{"formula": "the reaction Ru(tmm)(CO)3* → Ru(tmm)(CO)2* + CO* on Al-terminated RuAl(100) precovered with 16.1 H per nm²", "case": "1.61 nm² cell, tmm: trimethylenemethane", "xc": "r2SCAN+rVV10//rev-vdW-DF2", "remark": "the same calculation in rev-vdW-DF2 missed its lab check on clean surfaces' barriers", "activation barrier relative to the adsorbed reactant [eV]": 0.84, "E_a,app (from the gas-phase reactant) [eV]": -2.02, "change in apparent activation energy relative to the clean surface, both measured from the gas phase [eV]": -0.94}
{"formula": "surface Al(C2H5)3 splitting into Al(C2H5)2 and C2H5, all adsorbed, on Al/Sc-terminated Al3Sc(111) precovered with 6.9 Cl per nm²", "case": "1.16 nm² of surface per periodic cell", "xc": "optB88-vdW//rev-vdW-DF2", "remark": "the same calculation in rev-vdW-DF2 missed its lab check on clean surfaces' barriers; the layer rearranges into a higher form than its reference, and a lower one may exist", "activation barrier relative to the adsorbed reactant [eV]": 0.46}
{"formula": "splitting of surface-bound MoCl4 into adsorbed MoCl3 and one chlorine adatom on the silicon-terminated (110) face of Mo3Si precovered with 5.9 iodine atoms per square nanometer", "case": "1.35 nm² of surface per periodic cell", "xc": "optB88-vdW//rev-vdW-DF2", "remark": "the same calculation in rev-vdW-DF2 missed its lab check on clean surfaces' barriers", "activation barrier relative to the adsorbed reactant [eV]": 0.88, "E_a,app (from the gas-phase reactant) [eV]": 0.37}
{"formula": "the reaction Rh(acac)(cod)* → Rh(acac)* + cod* on Rh(211) precovered with 11.2 H per nm²", "case": "1.78 nm² cell, acac: acetylacetonate, cod: 1,5-cyclooctadiene", "xc": "optB88-vdW//rev-vdW-DF2", "remark": "the same calculation in rev-vdW-DF2 missed its lab check on clean surfaces' barriers; a lower path may have been missed; only an estimate, as no saddle converged", "activation barrier relative to the adsorbed reactant [eV]": 0.75, "E_a,app (from the gas-phase reactant) [eV]": -1.31}
{"formula": "the reaction Ir(EtCp)(cod)* → Ir(cod)* + (EtCp)* on Ir(111) precovered with 5.6 CO per nm²", "case": "1.61 nm² cell, cod: 1,5-cyclooctadiene", "xc": "rev-vdW-DF2", "remark": "this method missed its lab check on clean surfaces' barriers; the barrier may be too high, as the path starts above the reactants' lowest state; DFT didn't follow the whole path", "activation barrier relative to the adsorbed reactant [eV]": 1.26}
{"formula": "HCOOH* dissociation to HCO* + OH* on Mo(110) with 2.3 acac/nm² preadsorbed", "case": "1.75 nm² cell, acac: acetylacetonate", "xc": "rev-vdW-DF2", "remark": "this method missed its lab check on clean surfaces' barriers; the layer has a lower arrangement that the search missed", "activation barrier relative to the adsorbed reactant [eV]": 0.62}
{"formula": "reaction CoCp(CO)2* → CoCp(CO)* + CO* on Si-terminated CoSi2(111) precovered with 3.4 (Cp) per nm²", "case": "1.49 nm² of surface per periodic cell", "xc": "r2SCAN+rVV10//rev-vdW-DF2", "remark": "the same calculation in rev-vdW-DF2 missed its lab check on clean surfaces' barriers; the barrier may be far too high, as the path may not begin at the reactant's lowest pose; the layer rearranges into a higher form than its reference, and a lower one may exist; the search may have missed a lower arrangement of the layer", "activation barrier relative to the adsorbed reactant [eV]": 1.04, "E_a,app (from the gas-phase reactant) [eV]": 0.27}
{"formula": "H loss from Si2H6* to form SiH3SiH2* and H* on the Si-terminated (111) facet of C54-type TiSi2 already bearing 5.9 I adatoms per nm²", "case": "1.36 nm² of surface per periodic cell", "xc": "RPBE//rev-vdW-DF2", "remark": "the layer has a lower arrangement that the search missed; the surface itself rearranges; the layer rearranges into a higher form than its reference, and a lower one may exist; the reactant is unbound in this method, so this means little", "activation barrier relative to the adsorbed reactant [eV]": 1.09}
{"formula": "the reaction HCOOH* → HCO* + OH* on Ru(10-15) precovered with 1.2 chd per nm²", "case": "1.69 nm² cell, chd: 1,3-cyclohexadiene", "xc": "rev-vdW-DF2", "remark": "this method missed its lab check on clean surfaces' barriers", "activation barrier relative to the adsorbed reactant [eV]": 0.43, "reverse E_a relative to isolated adsorbed products [eV]": 1.26}
{"formula": "splitting of surface-bound AlH(CH3)2 into adsorbed Al(CH3)2 and one hydrogen adatom on the aluminum-terminated (110) face of Al3Ti precovered with 15.0 fluorine atoms per square nanometer", "case": "1.4 nm² of surface per periodic cell", "xc": "optB88-vdW//rev-vdW-DF2", "remark": "the same calculation in rev-vdW-DF2 missed its lab check on clean surfaces' barriers; the surface itself rearranges; an adsorbed state may be short-lived; the layer has a lower arrangement that the search missed; the saddle has no imaginary mode on a rigid slab; may include a further rebuilding of the surface", "activation barrier relative to the adsorbed reactant [eV]": 0.19}
{"formula": "surface CoH(PF3)4 splitting into CoH(PF3)3 and PF3, all adsorbed, on Co/Si-terminated CoSi(100) precovered with 10.2 H per nm²", "case": "1.56 nm² of surface per periodic cell", "xc": "rev-vdW-DF2", "remark": "this method missed its lab check on clean surfaces' barriers; only an estimate, as no saddle converged", "activation barrier relative to the adsorbed reactant [eV]": 2.16, "E_a,app (from the gas-phase reactant) [eV]": 1.57}
{"formula": "reaction AlH3(N(CH3)3)* → AlH3* + N(CH3)3* on Al/Cu-terminated θ-CuAl2(101)", "xc": "optB88-vdW//rev-vdW-DF2", "remark": "the same calculation in rev-vdW-DF2 missed its lab check; a bond is so stretched that an adsorbate may be little more than its pieces; the barrier may be far too high, as the path may not begin at the reactant's lowest pose; it probably has a faster way to split", "activation barrier relative to the adsorbed reactant [eV]": 0.62}
{"formula": "CHOH* → HCO* + H* on Si-terminated HfSi(210) (b < c < a)", "xc": "RPBE//rev-vdW-DF2", "activation barrier relative to the adsorbed reactant [eV]": 0.79}
{"formula": "the reaction SiH3Cl* → SiH2Cl* + H* on Si-terminated TaSi2(10-12) precovered with 7.9 CH3 per nm²", "case": "1.53 nm² cell", "xc": "rev-vdW-DF2", "remark": "this method missed its lab check on clean surfaces' barriers; the surface itself rearranges; an adsorbed state may be short-lived; it may split as it lands; the layer has a lower arrangement that the search missed", "activation barrier relative to the adsorbed reactant [eV]": 0.08}
{"formula": "SiH3Cl* ⟶ SiH2Cl* + H* on a 8.8 nm⁻² Cl-precovered, Si-terminated RhSi(011) surface (MnP type, b < a < c)", "case": "1.58 nm² of surface per periodic cell", "xc": "RPBE//rev-vdW-DF2", "remark": "the reactant is unbound in this method, so this means little", "activation barrier relative to the adsorbed reactant [eV]": 1.50}
{"formula": "reaction Al(N(CH3)2)2(hfac)* → Al(N(CH3)2)(hfac)* + N(CH3)2* on Al/Cu-terminated η2-CuAl(001) (axes b < c < a)", "case": "hfac: hexafluoroacetylacetonate", "xc": "RPBE//rev-vdW-DF2", "activation barrier relative to the adsorbed reactant [eV]": 0.51, "E_a,app (from the gas-phase reactant) [eV]": -0.64}
{"formula": "the reaction SiCl4* → SiCl3* + Cl* on Ni/Si-terminated NiSi(111) precovered with 1.9 acac per nm²", "case": "1.54 nm² cell, acac: acetylacetonate", "xc": "RPBE//rev-vdW-DF2", "remark": "the barrier may be too low, as DFT didn't follow the whole path; the reactant is unbound in this method, so this means little", "activation barrier relative to the adsorbed reactant [eV]": 0.85}
{"formula": "reaction Ti(CH3)2Cp2* → Ti(cyclo[CCHCHCHCH])(CH3)2(Cp)* + H* on Si/Ti-terminated Ti5Si3(0001)", "xc": "RPBE//rev-vdW-DF2", "remark": "the program warned about an electronic state; the barrier may be too low, as DFT didn't follow the whole path", "activation barrier relative to the adsorbed reactant [eV]": 0.74, "E_a,app (from the gas-phase reactant) [eV]": 0.59}
{"formula": "the reaction [CH3][N]1[SiH]2[N]([CH3])[C]12[CH3]* → cyclo[C(CH3)(NCH3)N(CH3)SiH]* on Ni(111)", "xc": "RPBE//rev-vdW-DF2", "remark": "it probably has a faster way to split; only an estimate, as no saddle converged; the top lies below the separated reactants or products", "activation barrier relative to the adsorbed reactant [eV]": 1.72, "E_a,app (from the gas-phase reactant) [eV]": -0.73}
{"formula": "MoO2Br(ads) → MoOBr(ads) + O(ads) on tetragonal MoSi2(110) (Mo/Si termination)", "xc": "rev-vdW-DF2", "remark": "this method missed its lab check; only an estimate, as no saddle converged", "activation barrier relative to the adsorbed reactant [eV]": 0.33}
{"formula": "CH3CH(ads) → CH3(ads) + CH(ads) on mixed-terminated (Hf/N) HfN(100)", "xc": "optB88-vdW//rev-vdW-DF2", "remark": "the same calculation in rev-vdW-DF2 missed its lab check", "activation barrier relative to the adsorbed reactant [eV]": 1.85}
{"formula": "AlH(CH2CHCH2)(a) → Al(CH2CHCH2)(a) + H(a) on the Al-terminated (10-11) face of Ni2Al3", "xc": "r2SCAN+rVV10//rev-vdW-DF2", "remark": "the same calculation in rev-vdW-DF2 missed its lab check", "activation barrier relative to the adsorbed reactant [eV]": 0.40}
{"formula": "the reaction Al(CH3)2Cl* → Al(CH3)2* + Cl* on Al-terminated γ-TiAl(110) precovered with 8.8 CH3 per nm²", "case": "1.37 nm² cell", "xc": "r2SCAN+rVV10//rev-vdW-DF2", "remark": "the same calculation in rev-vdW-DF2 missed its lab check on clean surfaces' barriers; the surface itself rearranges; the layer rearranges into a lower form than its reference; an adsorbed state may be short-lived; the layer has a lower arrangement that the search missed; the barrier may be too high, as the path starts above the reactants' lowest state; the saddle has no imaginary mode on a rigid slab; counts from the reactant's rearranged layer; the top may be too high, as its layer is in a higher form than the reactant's; the search may have missed a lower arrangement of the layer; may include a further rebuilding of the surface; the layer is metastable; the slab's lower magnetic state isn't used", "activation barrier relative to the adsorbed reactant [eV]": 1.25}
{"formula": "dissociation of Al(C2H5)3* into Al(C2H5)2* and C2H5* on the Al/Rh-terminated RhAl(110) surface precovered with 15.8 Rh atoms per nm²", "case": "1.01 nm² of surface per periodic cell", "xc": "optB88-vdW//rev-vdW-DF2", "remark": "the same calculation in rev-vdW-DF2 missed its lab check on clean surfaces' barriers; an adsorbed state may be short-lived; it may split as it lands", "activation barrier relative to the adsorbed reactant [eV]": 0.09}